Computed values

crystal & space group & theory & remark & result \\
\hline
cubic Laves phase PrPt$_2$ & - & HSE06 & - & intrinsic conductivity per unit relaxation time (σ/τ) at T = 300 K 250 ×10¹⁸ per Ω m s; intrinsic conductivity per unit relaxation time (σ/τ) at T = 600 K 260 ×10¹⁸ per Ω m s; intrinsic conductivity per unit relaxation time (σ/τ) at T = 900 K 270 ×10¹⁸ per Ω m s \\
Ruddlesden–Popper Nd$_2$Ti$_2$O$_5$S$_2$ & - & r2SCAN + SOC & The undoped crystal's own electrons and holes change the coefficient by 10 μV/K or more up to 10¹⁸ per cm³ at 900 K, and the second set's often at heavier doping and lower temperature too. Those values hang on the gap, and on giving electrons and holes the same relaxation time. r2SCAN usually makes a gap too narrow. In the DFT code and without spin-orbit coupling, HSE06 gives these bands a gap of 2.03 eV & c-axis electrical conductivity per relaxation time σ/τ of the undoped material at 900 K 0.00019 ×10¹⁸ per Ω m s \\
Ga$_5$As$_3$S$_3$ & Pmm2, orthorhombic & r2SCAN + SOC & - & intrinsic conductivity per unit relaxation time (σ/τ) at T = 600 K 1.5e-05 ×10¹⁸ per Ω m s \\
Ni2Sc2O7 & Fd-3m & HSE06 + SOC & - & intrinsic conductivity per unit relaxation time (σ/τ) at T = 900 K 6.6e-05 ×10¹⁸ per Ω m s \\
PtN2S2 & C2/m & r2SCAN + SOC & - & intrinsic conductivity per unit relaxation time (σ/τ) at T = 900 K 0.00029 ×10¹⁸ per Ω m s \\
CuC$_2$NH$_2$Br & P-1, triclinic & HSE06 + SOC & - & intrinsic conductivity per unit relaxation time (σ/τ) at T = 900 K 3.6e-05 ×10¹⁸ per Ω m s \\
La$_2$GaN$_3$ (lanthanum gallium nitride) & C2/c, monoclinic & r2SCAN + SOC & - & intrinsic conductivity per unit relaxation time (σ/τ) along the best-conducting principal axis at T = 900 K 3e-05 ×10¹⁸ per Ω m s; second-largest principal value of intrinsic σ/τ at 900 K 2.3e-05 ×10¹⁸ per Ω m s; σ$_3$/τ (undoped, 900 K) 1.9e-05 ×10¹⁸ per Ω m s \\
La2S3 & Pnma & r2SCAN + SOC & The undoped crystal's own electrons and holes change the coefficient by 10 μV/K or more up to 10¹⁸ per cm³ at 900 K, and the second set's often at heavier doping and lower temperature too. Those values hang on the gap, and on giving electrons and holes the same relaxation time. r2SCAN usually makes a gap too narrow. HSE06 gives these bands a gap of 1.68 eV & intrinsic conductivity per unit relaxation time (σ/τ) at T = 600 K 2.2e-05 ×10¹⁸ per Ω m s \\